Cl adatom on clean Al(111), coverage 0.91 per nm² by vdW-DF2 (remark: the same calculation in r2SCAN+rVV10 missed its lab check) → adsorption energy (negative if bound) -3.51 eV, adsorption energy referenced to half a gas-phase Cl₂ molecule -2.38 eV
RuO₄ on Si(100)-(2×1) with each dimer atom capped by a single H, coverage 0.85 per nm², intact by RPBE-D3//r2SCAN+rVV10 (remark: not checked against measurements; the gap nearly closes, so it's sensitive to the cell and method; at best metastable, as a reacted form is lower in r2SCAN+rVV10; a bond of the surface opens) → adsorption energy (negative if bound) -2.70 eV
HF adsorbed on bare Ge(100), with buckled dimers (p(2×2)), coverage 0.78 per nm², intact by RPBE-D3//r2SCAN+rVV10 (remark: the same calculation in r2SCAN+rVV10 missed its lab check) → adsorption energy (negative if bound) -0.21 eV
Si-terminated tetragonal MoSi₂(112) with adsorbed cyclo[CH₂CH₂CH₂CH₂CH₂] by RPBE//rev-vdW-DF2 (remark: the same calculation in rev-vdW-DF2 missed its lab check) → adsorption energy E_ads (negative = bound) 0.22 eV, formation energy relative to CH₄(g) and H₂(g) 4.32 eV
Rh(acac)(CO)2 adsorbed on Rh(111) precovered with 10.2 H per nm², 1.57 nm² cell, acac: acetylacetonate by RPBE//rev-vdW-DF2 (remark: the same calculation in rev-vdW-DF2 missed its lab check on clean surfaces) → adsorption energy E_ads (negative = bound) -0.40 eV, coverage-induced change in adsorption energy from the clean surface (positive if weaker) 0.27 eV
SiHMe3 adsorbed on bare RuAl(110), coverage 1.00 per nm², intact by r2SCAN+rVV10 (remark: this method missed its lab check; at best metastable, as a reacted form is lower in r2SCAN+rVV10) → adsorption energy (negative if bound) -0.67 eV
HfCl₄ on the (100)-(2×1) face of diamond with one H per dimer atom, coverage 0.99 per nm², intact by HSE06-D3//r2SCAN+rVV10 (remark: not checked against measurements) → adsorption energy (negative if bound) -0.49 eV
atomic N/AlN(101̄0), clean surface, coverage 1.08 per nm² by rev-vdW-DF2//r2SCAN+rVV10 (remark: not checked against measurements) → adsorption energy (negative if bound) -2.81 eV, adsorption energy referenced to half a gas-phase N₂ molecule 2.35 eV
Hf(N(CH₃)₂)4(ads) on HfN(100) terminated by a mixed Hf/N layer by optB88-vdW//rev-vdW-DF2 (remark: the same calculation in rev-vdW-DF2 missed its lab check; the program warned about an electronic state) → adsorption energy E_ads (negative = bound) -3.47 eV, formation energy ΔEf with respect to solid hafnium and gaseous CH₄, NH₃ and H₂ 1.90 eV
SiMe3(OH) adsorbed on amorphous HfO2 with 6.7 OH per nm², coverage 0.84 per nm², intact by r2SCAN+rVV10 (remark: not checked against measurements; one small patch, and a learned potential made the glass) → adsorption energy (negative if bound) -1.32 eV
Mo(C₆H₆)₂/a-SiO₂ (4.1 F nm⁻²), coverage 0.69 per nm², intact by HSE06-D3//r2SCAN+rVV10 (remark: not checked against measurements; one small patch, and a learned potential made the glass; the surface is metastable, as it has a lower form) → adsorption energy (negative if bound) -0.73 eV
CH₃F adsorbed on C49 TiSi₂(021) with Si termination (a < c < b setting) by r2SCAN+rVV10//rev-vdW-DF2 (remark: the same calculation in rev-vdW-DF2 missed its lab check) → adsorption energy E_ads (negative = bound) -0.20 eV, formation energy w.r.t. CH₄(g) + HF(g) + H₂(g) 1.00 eV
iPrOH adsorbed on bare InP(110), coverage 0.68 per nm², intact by rev-vdW-DF2//r2SCAN+rVV10 (remark: the same calculation in r2SCAN+rVV10 missed its lab check) → adsorption energy (negative if bound) -0.97 eV
Al(CH3CH(CH2)CH3)3 adsorbed on Al/Ni-terminated NiAl(110) precovered with 7.3 CO per nm², 1.64 nm² cell by RPBE//rev-vdW-DF2 (remark: the same calculation in rev-vdW-DF2 missed its lab check on clean surfaces; it may split as it lands) → adsorption energy E_ads (negative = bound) 1.07 eV
NF₃ on clean Si₀.₅Ge₀.₅(100), p(2×2) reconstruction with asymmetric (buckled) dimers, coverage 0.82 per nm², intact by HSE06-D3//r2SCAN+rVV10 (remark: the same calculation in r2SCAN+rVV10 missed its lab check; one random arrangement of the alloy; at best metastable, as a reacted form is lower in r2SCAN+rVV10) → adsorption energy (negative if bound) -0.17 eV
HCOOH adsorbed on the fluorinated α-Al₂O₃(0001) surface with a bridging F density of 15.3 nm⁻², coverage 0.73 per nm², intact by ωB97M-V//r2SCAN+rVV10 (remark: not checked against measurements) → adsorption energy (negative if bound) -0.27 eV